With rev-vdW-DF2, we obtain for the band of the O-H stretch of OH bonded to Si (2 modes per cell) at the reacting site before the step O-H* + SiCl4 → O-SiCl3* + HCl on amorphous SiO2 with 4.1 OH/nm² (slab model with a cell area of 1.5 nm²) (remark: not checked against measurements; one small patch, and a learned potential made the glass) an infrared intensity (per cell, field normal to the surface) of 61 km/mol.

Calculations on the band of the bend of SiH bonded to three Si (4 modes per cell) at the reacting site before the step Si-H* + SiMe3Cl → Si-SiMe3* + HCl on H/Si(100)-(2×1) at 1 ML coverage (one H on each dimerized Si) (slab model with a cell area of 1.2 nm²) with rev-vdW-DF2 (remark: not checked against measurements) yield an infrared intensity (per cell, field normal to the surface) of 0.4 km/mol.

Calculations on the band of the umbrella of SiH3 bonded to N (mixed with the antisymmetric deformation of SiH3 bonded to N; one mode per cell) at the reacting site after the step N-H* + SiH3(NiPr2) → N-SiH3* + HNiPr2 on (0001) surface of β-Si3N4 bearing 6.0 NH2 and 6.0 NH per square nanometer (slab model with a cell area of 1.5 nm²) with DFT-PBEsol (remark: not checked against measurements; the product may have lower forms; rough, from few k-points) yield an infrared intensity (per cell, summed over both in-plane directions) of 210 km/mol.

With rev-vdW-DF2, we obtain for the band of the Zn-S stretch of SH bonded to Zn (2 modes per cell) on zinc-blende ZnS(110), with one H2S for each top Zn, a third of them split into SH and H (1.2 nm² cell) (remark: not checked against measurements) an infrared intensity (per cell, field normal to the surface) of 3.9 km/mol.

With rev-vdW-DF2, we obtain for the band of the symmetric N-C stretch of CH3 bonded to N (mixed with the rock of CH3 bonded to N; one mode per cell) at the reacting site after the step SiMe3(NMe2) → SiMe3* + NMe2* on adsorbate-free α-Al2O3(0001) (slab model with a cell area of 1.4 nm²) (remark: not checked against measurements; the product may have lower forms) an infrared intensity (per cell, field normal to the surface) of 37 km/mol.

Calculations on the band of the antisymmetric C-H stretch of CH3 bonded to N (6 modes per cell) at the reacting site after the step Ge-H* + Hf(NEtMe)4 → Ge-Hf(NEtMe)3* + HNEtMe on Ge(100)-(2×1), with one H on each dimer atom (1.3 nm² cell) with r²SCAN+rVV10 (remark: not checked against measurements; this method's intensities are noisy on Si and Ge, and weak ones by twofold or more; the product may have lower forms) yield an infrared intensity (per cell, field normal to the surface) of 27 km/mol.

With rev-vdW-DF2, we obtain for the band of the rock of NH2 bonded to Ga (mixed with the wag of NH2 bonded to Ga; the 2nd highest in wavenumber of 3 such; 4 modes per cell) on GaN(0001), with NH2 on three in four of the top Ga atoms and NH3 on the rest (1.0 nm² cell) (remark: not checked against measurements; the slab has an unscreened polarization field) an infrared intensity (per cell, field normal to the surface) of 10 km/mol.

Calculations on the band of the bend of SiH bonded to three C (2 modes per cell) at the reacting site before the step SiH2(g) + H* → SiH3* (at a surface Si atom at a step's edge; with very narrow terraces) on 4H-SiC(000-1) with bilayer steps and hydrogen termination (slab model with a cell area of 2.6 nm²) with DFT-PBEsol (remark: not checked against measurements; less sure, as it couples to atoms that were held; rough, from few k-points) yield an infrared intensity (per cell, summed over both in-plane directions) of 430 km/mol.